First-principles data

At the PBEsol on rescaled r2SCAN geometries level, a freestanding [100]-oriented nanowire, 1.15 nm in diameter, of cubic OsSi (osmium monosilicide) (Pm$\bar{3}$m) (wire stoichiometry Os$_{12}$Si$_{12}$, 24 atoms in the 1D unit cell, temperature 300 K, axial current flow) (remark: not checked against measurements; run without spin, though it may be magnetic) shows a conductance in the ballistic limit of 11.7 G₀, a ballistic conductance per unit area of 0.876 ×10¹⁵ S/m², a (G$_{bal}$/A)/(G$_{bal}$/A)_bulk of 1.97 and a conductivity ratio σ/σ$_{bulk}$ assuming equal, constant relaxation times of 0.950.

At the PBEsol on HSE06 geometries level, a complex of Mg at the Si position and B at the Si position (Mg$_\text{Si}$–B$_\text{Si}$) in 4H-silicon carbide (4H polytype, charge +1, spin 1, on the quasi-cubic site of Si and the quasi-cubic site of Si, about C1 symmetry, nucleus: C with 4 Si at 1.88 to 1.90 Å, 2.93 Å from the atom with the most spin) shows a ¹³C isotropic hyperfine parameter a$_{iso}$ of 4.74 MHz, an anisotropic ¹³C HFC A$_{aniso}$ (A∥ = A$_{iso}$ + 2A_aniso) of 2.99 MHz and a spin density integrated over the atom's Voronoi cell of 0.058 electrons.

At the r2SCAN ΔSCF on r2SCAN+rVV10 geometries level, an I atom (bonded to Hf) of intact adsorbed HfI4 on bare monoclinic ZrO2(-111) (coverage 0.75 per nm²) (remark: not checked against measurements) shows an I 3d5/2 XPS chemical shift referenced to the I atom bonded to Hf in the free HfI$_4$ molecule of -2.42 eV, an I 3d5/2 binding-energy shift excluding final-state relaxation, relative to I bound to Hf in gaseous HfI$_4$ of -1.43 eV and a final-state component ΔE$_{final}$ of the I 3d5/2 shift from I bonded to Hf in HfI$_4$ gas of -0.99 eV.

According to optB88-vdW//rev-vdW-DF2, the reaction 9/4 MoSi2(s) + Mo(PF3)6(g) → 11/4 MoP2(s) + 1/2 MoP(s) + 9/2 SiF4(g) (remark: this method missed its lab check, putting depositions too far uphill) has a ΔG at 200 °C with each gas at 1 bar of -17.27 eV, a ΔG at 300 °C with each gas at 1 bar of -17.74 eV and a ΔG at 400 °C with each gas at 1 bar of -18.21 eV.

At the PBEsol level, a Mg adatom on Ti(0001) (remark: the program warned about an electronic state) shows a distance to the closest Ti atom at the energetically most favorable site of 2.54 Å, a height above the topmost atom of the clean surface at the most stable adsorption site of 2.20 Å and a Hirshfeld spin moment (absolute value) of the adsorbed atom at its global-minimum adsorption site of 0.00 μ_B.

According to ωB97M-V/SMD//B3LYP-D4, TS2, aqueous hydrolysis of Si-N by water in the cluster Si(NH$_2$)$_2$(OH)-NHSiH$_3$ (silicon nitride model) (6 further explicit waters, in pure water, associative path; at this point: H transfer) has a WBI of the Si–N bond to the leaving group of 0.75, an IAO charge on the central Si atom of 1.75 e and an IAO charge q(N) of the leaving atom of -1.19 e.

According to HSE06, Rh at the Zr position (Rh$_\text{Zr}$) in tetragonal ZrSiO$_4$ (zirconium silicate) (I4$_1$/amd) (remark: less sure for a partly filled d or f shell; the host's gap may be too narrow) has a donor level (0/+) above E$_v$ of 0.56 eV, a donor level (0/+) below E$_c$ of 5.90 eV, an acceptor level (-/0) above E$_v$ of 1.69 eV, an acceptor level (-/0) below E$_c$ of 4.77 eV, a double acceptor level (2-/-) above E$_v$ of 4.10 eV and a double acceptor level (2-/-) below E$_c$ of 2.36 eV.

According to ωB97M-V/SMD//B3LYP-D4, the aqueous Al(OH)$_2$(H$_2$O)-PH$_2$ + HF reaction (Al–P cleavage, AlP cluster model) (3 additional explicit waters, etchant concentration 1 mol/L, via initial coordination of the entering group to the metal) (remark: this method missed its lab check; includes the metal's uptake of water; the metal may hold too few waters) has a Gibbs free energy of the reactant complex relative to the separated reactants at 25 °C of -14.3 kJ/mol, a first transition-state Gibbs energy referenced to infinitely separated reactants (aluminum–fluorine bond formation and 3 hydrogen transfers, 25 °C) of 18.7 kJ/mol, a Gibbs free energy of the first intermediate (bond intact, new non-water ligand on the metal) relative to the separated reactants at 25 °C of -49.8 kJ/mol, a G$_{rel}$ of the 2nd TS (H transfer, 25 °C, reference: reactants at infinite separation) of -4.0 kJ/mol, a G(INT2) − G(separated reactants) at 25 °C (bond intact, new non-aqua ligand on the metal) of -100.6 kJ/mol and a Gibbs free energy of the product complex relative to the separated reactants at 25 °C of -123.6 kJ/mol.

At the optB88-vdW on rev-vdW-DF2 geometries level, an ordered monolayer of the amine C6H7N (R-NH2 → RNH2*, R = phenyl) on bare hexagonal La2O3(0001) (remark: this kind of calculation missed its lab check) shows a SAM packing density with the lowest energy per adsorbate (2.99 vs 3.74 vs 4.99) of 2.99 molecules/nm².

According to HISS, one added water molecule (whole or as two hydroxyls) in amorphous Ga-Zn oxide (Ga:Zn = 1:2) (at a site beside a void where it rests at charge 0 as two hydroxyls, with O bonded to Ga at 1.86 Å, Ga at 1.88 Å, and O bonded to Zn at 2.01 Å, Zn at 2.06 Å, Zn at 2.07 Å, Fermi level at the conduction band minimum, against water vapour) (remark: a learned potential made the glass; not checked against measurements, and a related check on crystals missed; without dispersion; one site in one model; includes a lasting rearrangement of the glass) has an E$_f$ (q = 0) of -1.43 eV.

According to rev-vdW-DF2, crystalline BNH$_3$F$_3$ (molecular solid, SG Pbca, 8 f.u./cell) (remark: this method missed its lab check on differences between like compounds; probably too high, as the crystal has no thermal expansion or disorder) has a ΔS$_{subl}$ (T = 298 K, P = 1 bar) of 180 J/(mol K).

According to rev-vdW-DF2, an adlayer of Me-amd on Al/Cu-terminated θ-CuAl2(101) (1.88 nm² cell, Me-amd: N,N'-dimethylacetamidinate) (remark: the surface itself rearranges; may be far too high, as forms that rebuild the surface were set aside) has a WF at 4.8 per nm² of 2.27 eV and a Bader net charge per adsorbed species (mean) at 4.8/nm² of -0.90 e.

At the HSE06 on r2SCAN geometries level, substitutional Zn on the Ga site at the Ga core of a Lomer dislocation in cubic GaAs (gallium arsenide) (F$\bar{4}$3m) (Burgers vector 1/2⟨110⟩, line along ⟨110⟩, glide plane (001), core structure: 5/7 ring, one defect per 16.0 Å of line) (remark: the same calculation in r2SCAN missed its lab check in Si; may be much too strong, as the cell's other dislocations add to the shear; includes the potential of a charged line, which depends on the cell; the crystal between the cell's cores is strongly sheared) shows a defect–dislocation interaction energy at defect charge q = -1, with attraction counted as positive of 0.08 eV.

According to r2SCAN, vacancy-assisted vanadium migration in cubic Mo$_3$Al (Pm$\bar{3}$n) (substitutional on the Mo site, paired with V_Mo) (remark: not checked against measurements; an upper bound; activation energies built on it missed their lab check) has an E$_m$ (3D) of 3.29 eV and a highest saddle-point energy for solute jumps, relative to the most stable solute–vacancy pair of 3.07 eV.

According to HSE06+D3(BJ), a near-interface V_S–F defect in an a-SiO$_2$/ML MoS$_2$ stack (defect depth 1.5 Å from interface 1, host monolayer MoS$_2$) (remark: one site in one model; shallow levels aren't counted) has a stable charge q (E$_F$ at the ML MoS$_2$ VBM) of 1 e and an energetically favored charge state for a Fermi energy at the bottom of the conduction band of single-layer MoS$_2$ of -1 e.

At the r2SCAN level, a Zn atom (bonded to 5 O at 1.93 to 2.48 Å) in amorphous In-Ga-Zn oxide (In:Ga:Zn = 1:2:1) (defect-free, quenched sample 6) (remark: such values missed their lab check; a learned potential made the glass) shows a ⁶⁷Zn quadrupolar coupling constant C_Q of -14.2 MHz and an electric-field-gradient (EFG) asymmetry η of 0.53.

At the B3LYP-D4/C-PCM level, the aqueous cleavage of the Si-N bond of SiF3-NHSi(NH2)3 (a cluster model of silicon nitride) by water (3 further explicit waters, in pure water, associative path) (remark: this method missed its lab check; ωB97M-V's Si-N barriers are far below those from measured etch rates) shows a ΔG(lower → upper point) at T = 25 °C using the barrier-determining pair from ωB97M-V of 48.8 kJ/mol.

According to CCSD(T)//ωB97X-D3(BJ), the gas-phase dissociative electron attachment e⁻ + TeMePh → TePh⁻ + CH3 (remark: not checked against measurements) has an E$_{th}$ (thermochemical, 0 K) of 0.05 eV.

At the HSE06 on r2SCAN geometries level, an O atom (bonded to 2 In and 1 Ga; to 3 In and 1 Ga without the defect; 3.33 Å from the defect) at an O vacancy with one H 4.1 Å away (charge -1; as H on metal; the missing O was bonded to 3 In and 1 Ga; the metals nearest to the vacant site are In at 1.6 Å, In at 1.7 Å, In at 2.5 Å, In at 3.3 Å and In at 3.4 Å) in amorphous In-Ga-Zn oxide (In:Ga:Zn = 4:1:1) (remark: such values missed their lab check; a learned potential made the glass; it may ionize in a larger cell; metals trap two of the electrons, and in HSE06 such forms are almost never as stable as charge +1) shows a C_Q (e²qQ/h) of ¹⁷O of -2.99 MHz.

According to HSE06, V_O near the interface of orthorhombic HfO$_2$ with its (100) face on amorphous Al$_2$O$_3$ (0.7 Å into the amorphous Al2O3 from interface 1, total charge +1, reaction: H in the O vacancy → the vacancy + H on a nearby anion) (remark: one path at one site in one model; an end point may not be fully relaxed; the path dips below its end; the products have a lower arrangement; not checked against measurements) has a reverse reaction barrier of 0.07 eV and a reaction energy ΔE$_r$ (E$_{FS}$ − E$_{IS}$) of 3.46 eV.

According to PBEsol, the band of the Hf-Cl stretch of Cl bonded to Hf (2 modes per cell) at the reacting site after the step O-HfCl3* + tBuOH → O-HfCl2(OtBu)* + HCl (earlier: HfCl4 binds at O-H and loses Cl as HCl) on α-cristobalite SiO$_2$(101) with a single-silanol density of 4.9 nm⁻² (1.6 nm² surface cell) (remark: such values missed their lab check in r2SCAN+rVV10; the product may have lower forms; less sure, as it couples to atoms that were held) has an intensity-weighted ⟨ν̃_harm⟩ of 349 cm^-1.

At the harmonic transition-state theory on RPBE//rev-vdW-DF2 level, the reaction Ir(C2H4)2(acac)* → Ir(C2H4)(acac)* + C2H4* on Ir(111) precovered with 7.4 O per nm² (1.61 nm² cell, acac: acetylacetonate) (remark: may be too fast, as any rise to the separated fragments isn't counted; the reactant is unbound in this method, so this means little) shows a log10 of the forward rate coefficient in s⁻¹ at 200 °C of 7.7, a log10 of the forward rate coefficient in s⁻¹ at 300 °C of 9.1 and a log10 of the forward rate coefficient in s⁻¹ at 400 °C of 10.1.

At the HSE06 level, F on O's site next to W on Hf's site in HfZrO4 (Pc) (polar orthorhombic phase, Hf and Zr in alternate (001) planes, charge -1, spin 1, on the O site with 2 Hf and 1 Zr at a mean 2.11 Å, about C1 symmetry, nucleus: Zr with 7 O at 2.04 to 2.28 Å, 3.39 Å from the atom with the most spin) (remark: hardly checked against measurements for such a metal; the isotropic part lacks core polarization) shows a Zr-91 spin-dipolar hyperfine constant A$_{dip}$ (A∥ = A$_{iso}$ + 2A_dip) of 0.49 MHz.

At the HSE06 ΔSCF on r2SCAN geometries level, a complex of Sc at the Mg position and N at the O position (Sc$_\text{Mg}$–N$_\text{O}$) in MgO (magnesium oxide) (charge 0, atom: Mg with 1 N at 2.10 Å and 5 O at 2.12 to 2.13 Å, 2.1 Å from the defect) (remark: such values missed their lab check, which had only other elements; the frozen core may make Mg's shifts 10 to 20% too large) shows a ΔE$_B$(Mg 2p) relative to the perfect crystal of -0.48 eV.